DFT (r2SCAN) gives sodium diffusion via vacancies in Ir (space group #225) (occupying the Ir lattice site, associated with a missing Ir atom) a Bader charge of Na (at the transition state) of 0.77 e, a magnetic moment of Na (at the transition state) of 0.0 μB, a relaxation volume (at the transition state) of 0.2 Å³ and a shortest Na-Ir distance (at the transition state) of 2.67 Å. r2SCAN ΔSCF on r2SCAN+rVV10 geometries predicts that a Cl atom (in Cl3Mo; bonded to Mo, and to Ru of the surface; Cl-Mo 2.48 Å, Cl-surface Ru 2.52 Å) of the adsorbed product of the step MoCl4* → MoCl3* + Cl* (earlier: MoCl5 dissociates at its bond to Cl) on bare Ru(0001) surface (surface coverage 0.99 nm⁻²) (remark: its lab check passed, but had no case like this; the product may have lower forms) has a core-level Cl 2p3/2 binding energy (from the Fermi level, calibrated to one measured line) of 198.36 eV. ωB97M-V//PBE0-D3(BJ) gives the gas-phase reaction Zr(NEt2)4 + HF → ZrF(NEt2)3 + HNEt2 (remark: not checked against measurements) a reaction enthalpy at 298 K of -131.4 kJ/mol, a Gibbs energy of reaction at 298 K and 1 bar of -140 kJ/mol, a Gibbs energy of reaction at 500 K and 1 bar of -147 kJ/mol and a Gibbs energy of reaction at 700 K and 1 bar of -155 kJ/mol. DFT (r2SCAN) gives an In atom (bonded to 6 O; 3.07 Å from the defect) at interstitial H (charge +1; as a hydroxyl; nearest metals Zn at 2.4 Å, Zn at 2.6 Å, In at 2.6 Å, In at 2.8 Å and In at 3.0 Å) in amorphous indium-zinc oxide (1:1 In:Zn) (remark: such values missed their lab check, which had only other elements; a learned potential made the glass) a quadrupole coupling C_Q of ¹¹⁵In of -221 MHz and a field-gradient asymmetry η of 0.66. r2SCAN+rVV10 predicts that a free-standing (010) film of 10 cation layers cut from β (C2/m) Ga2O3 (indexed on a 12.2 × 3.0 × 5.8 Å cell, at +2% biaxial strain, bare) (remark: not checked against measurements) has a mean bond length in cation layer 1 (counted from the surface, mean of both faces) of 1.926 Å, a mean bond length in cation layer 2 (counted from the surface, mean of both faces) of 1.906 Å, a mean bond length in cation layer 3 (counted from the surface, mean of both faces) of 1.943 Å, a mean bond length in cation layer 4 (counted from the surface, mean of both faces) of 1.945 Å and a mean bond length in cation layer 5 (counted from the surface, mean of both faces) of 1.944 Å. PBEsol ΔSCF on r2SCAN+rVV10 geometries predicts that an I atom (in HfI3; bonded to Hf, and to Al of the surface; one of 3 alike) of reacted HfI4 (split into HfI3 (on Al and O) and I (on Al)) on clean α-Al₂O₃(0001) (surface coverage 0.73 nm⁻²) (remark: its lab check passed, but had no case like this; other products may be lower) has a core-level I 3d5/2 binding energy (from the vacuum level of the adsorbate-free surface, calibrated to one measured line) of 625.68 eV. ωB97M-V/SMD//B3LYP-D4 predicts that the transition state in the aqueous cleavage of the Si-Cl bond of Si(OSiH3)(OH)2-Cl (a cluster model of SiO2 with leftover Cl) by OH⁻ (3 further explicit waters, etchant at 1 mol/L, direct path with no adduct; at this point: Si-O forms and Si-Cl breaks) has a Si-Cl Wiberg bond order (bond to the leaving group) of 0.56, an intrinsic atomic orbital charge on the central Si of 1.73 e, an intrinsic atomic orbital charge on the leaving Cl of -0.56 e and a Si-O Wiberg bond order (forming bond) of 0.24. PBE0-D3(BJ)/SMD//B3LYP-D4 with no outer waters gives the aqueous conversion of [In(H2NSO3)(H2O)5]²⁺ (octahedral, singlet, ligand bound by 1 amide N) to [In(H2NSO3)(H2O)6]²⁺ (pentagonal bipyramidal, singlet, ligand bound by 1 amide N) (balanced by liquid water; ligand, in any protonation state: sulfamate) (remark: not checked against measurements) a standard Gibbs energy change at 25 °C of 24.7 kJ/mol. r2SCAN ΔSCF on r2SCAN+rVV10 geometries gives a Cl atom (in Cl2Si; bonded to Si; one of 2 alike) of the adsorbed product of the step N-SiCl3* + H → N-SiCl2* + HCl (earlier: SiCl4 binds at N-H and loses Cl as HCl) on β-Si3N4(0001) with 6.0 NH2 and 6.0 NH per nm² (coverage 0.67 per nm²) (remark: its lab check passed, but had no case like this; the product may have lower forms) a core-level Cl 2p3/2 binding energy (from the vacuum level of the adsorbate-free surface, calibrated to one measured line) of 204.04 eV. hybrid DFT (HSE06) gives the yttrium–vacancy complex (YHf–VO) in baddeleyite-type HfO₂ (charge 0, spin 1/2, on the O site with 3 Hf at a mean 2.08 Å, about C1 symmetry, nucleus: O with 3 Hf at 2.05 to 2.11 Å, 2.11 Å from the atom with the most spin) an isotropic ¹⁷O hyperfine coupling a of -5.48 MHz, an axial ¹⁷O hyperfine coupling b (A∥ = a + 2b) of -3.23 MHz, a net spin on the atom (in its Voronoi cell) of 0.050 electrons, a net s spin on the atom (in its PAW sphere) of 0.001 electrons and a net p spin on the atom (in its PAW sphere) of 0.008 electrons. r2SCAN+rVV10 on rescaled PBEsol geometries gives the F adatom on the (111) surface of Cu (space group #225) (stepped (557) surface, unreconstructed, close-packed {100}-faceted steps, 12.4 Å terraces, F adsorbed every 7.6 Å along the step, coordinated to 2 step-edge Cu) (remark: not checked against measurements) an energy relative to its best terrace site of -0.36 eV. LAK on r2SCAN geometries predicts that the 24 Ga atoms in non-crystalline InGaZnO₄ (non-defective cell, melt-quench realization 4) (remark: such values missed their lab check; a learned potential made the glass) has a mean size of the quadrupole coupling C_Q of ⁷¹Ga (over all) of 16.1 MHz, a mean size of the quadrupole coupling C_Q of ⁷¹Ga (over the 17 bonded to 4 O) of 17.7 MHz and a mean size of the quadrupole coupling C_Q of ⁷¹Ga (over the 5 bonded to 5 O) of 13.3 MHz. DFT (r2SCAN) gives NiSi (MnP-type), (011) twin boundary, C on Si site (one segregated atom for every 0.66 nm² of boundary) (remark: not checked against measurements) a Rice-Wang change in the work of separation per solute atom (negative if embrittling) (solute at its most stable site on either fracture surface) of -0.71 eV, a change in the work of separation per area (solute at its most stable site on either fracture surface) of -0.17 J/m² and a free-surface segregation energy from a substitutional site in bulk NiSi (negative if bound) (solute at its most stable site on either fracture surface) of -1.06 eV. LAK + Landauer transport gives the Σ29 (520)[001] symmetric tilt grain boundary in CsCl-type NiAl (remark: the same calculation in r2SCAN missed its lab check on pure metals' clean boundaries) a specific resistance of 0.870 fΩ m², a mean electron reflection probability of 46.6 % and a Landauer conductance per area of 0.5362 ×10¹⁵ S/m². HISS gives V_O defect in the interface region of a-HfO₂ on a-In₃GaZn₂O₈ (0.5 Å into the amorphous In3GaZn2O8 from interface 2, total charge +1, reaction: H in the O vacancy → the vacancy + H on a nearby anion) (remark: one path at one site in one model; not checked against measurements) a forward barrier of 1.68 eV. PBEsol + Landauer transport gives S interstitial at the asymmetric Σ75 (3 4̄ 0)/(2 1̄1 10) grain boundary in bcc Mo (52.2°) (ML-potential energy ranking 3 of 93 (1 = lowest energy), solute loading 0.67 atoms per nm²) (remark: the same calculation in r2SCAN missed its lab check on pure metals' clean boundaries) a specific resistance added to the clean boundary's of 0.037 fΩ m², a specific resistance of 0.944 fΩ m², a mean electron reflection probability (incident from the (3 -4 0) grain) of 53.8 %, a mean electron reflection probability (incident from the (2 -11 10) grain) of 53.1 % and a Landauer conductance per area of 0.5662 ×10¹⁵ S/m². rev-vdW-DF2 gives an antiparallel SnSe₂ homobilayer switching from AbC AcB to AbC BaC stacking by interlayer sliding (stacking order: bottom → top, anions: uppercase) (remark: not checked against measurements) a lattice constant (fixed at the lone layer's) of 3.838 Å, a change in the electrostatic potential step (vacuum above minus below) of -63.1 mV, a switchable 2D polarization (half the magnitude of the change in the vertical dipole per area) of 0.279 pC/m, a 2D elastic constant C11 of one layer of 62.0 N/m and a 2D elastic constant C12 of one layer of 14.7 N/m. HSE06 on r2SCAN+rVV10 geometries predicts that Y-substituted Ga₀.₇₅Sc₀.₂₅N in the zinc blende structure, with an Y cation site fraction of 12.5% (stress-free, Ga₃₀Sc₁₂Y₆N₄₈ SQS supercell, one configuration) (remark: not checked against measurements) has an energy relative to the wurtzite phase of 81.6 meV per formula unit. HSE06-D3(BJ)//r2SCAN+rVV10 with a ωB97M-V cluster correction predicts that the reaction O-MoCl4* + MeOH → O-MoCl3(OMe)* + HCl (co-reactant's ligand exchange; following O-H* + MoCl5 → O-MoCl4* + HCl; the grafted Mo is bonded to one O of the surface) on hydroxylated α-cristobalite SiO₂(101) with 4.9 single silanols per nm² (1.63 nm² slab cell) (remark: r2SCAN+rVV10 missed its lab check on barriers; the saddle may be that of another motion) has an activation barrier (from the adsorbed state) of 0.85 eV, a transition-state energy (relative to the separated reactants) of -0.25 eV, a reverse barrier (from the adsorbed products) of 0.07 eV and an overall barrier (largest rise from any state to a later one, desorption included) of 1.25 eV. B2GP-PLYP-D3(BJ)//ωB97X-D3(BJ) gives the gas-phase DEA reaction SnBr₂I + e⁻ → SnBr₂ + I⁻ (remark: not checked against measurements) a thermochemical threshold energy at 0 K of -2.05 eV. PBE0-D3(BJ)//ωB97X-D3(BJ) predicts that gaseous SiMe2(OMe) (name: methoxodimethylsilicon) (remark: not checked against measurements) has a vertical ionization energy of 7.25 eV, an adiabatic ionization energy of 6.03 eV, a vertical electron affinity of 0.22 eV, an adiabatic electron affinity of 0.82 eV and an anion vertical detachment energy of 1.41 eV. r2SCAN+rVV10 predicts that the reaction Hf(OtBu)4 → Hf(OtBu)3* + OtBu* (Hf(OtBu)4 = tetrakis(tert-butoxo)hafnium) at a full inhibitor layer of 3-hexyne (bound by hexyne → C6H9* + ½ H2; 3.4 per nm²) on pristine W(110) (lateral cell area: 1.48 nm²) (remark: not checked against measurements; a surface atom is drawn up, over an unknown barrier; from a constrained structure, not a true saddle) has a transition-state energy (relative to the separated reactants) of 4.77 eV, an activation barrier (from the adsorbed state) of 5.62 eV and a shift of the transition-state energy by the inhibitor (inhibited less uninhibited surface, each at its best site) of 7.67 eV. LAK on r2SCAN geometries predicts that an O atom (bonded to 4 In; 2.71 Å from the defect) at an O vacancy holding one H (charge +1; as H on metal; the missing O was bonded to 3 In; nearest metals In at 2.1 Å, In at 2.3 Å, In at 2.6 Å, In at 2.9 Å and In at 3.3 Å) in amorphous mixed oxide of indium, gallium and zinc in the atomic proportions 5:1:6 (remark: such values missed their lab check; a learned potential made the glass) has a quadrupole coupling C_Q of ¹⁷O of 2.21 MHz. DFT (r2SCAN) predicts that InMg (space group #123) has a lattice constant a of 3.2201 Å and a lattice constant c of 4.3762 Å. When InMg (P4/mmm) is measured, a = 4.58 Å (L1_0, face-centred tetragonal cell).